DFT results

Formula	Space group	Case	Functional	Result
Sc2RuPd	P4/mmm	(110) surface, 9.1 Å film	HSE06 hybrid DFT	theoretical band gap Eg 0.00 eV
intermetallic Ti₄Pd₄Au₃	I4/mmm	-	r2SCAN meta-GGA	heat of formation -0.61 eV/atom
SrAuBi2	-	(100) film, about 7 Å thick (on the ordered crystal's own axes), with Eu for the outermost Sr	DFT (PBEsol)	E_vac − EF 3.79 eV
Rb₂AgBiCl₆ (rubidium silver bismuth chloride)	I4/m	(100) facet, film 11.0 angstroms in thickness	HISS	theoretical Eg (direct) 3.698 eV